Calculated properties

[r²SCAN+D3(BJ)-ATM] Ba₃Lu₂Se₆ (space group I4/mmm): cell volume per atom = 32.6 Å3/atom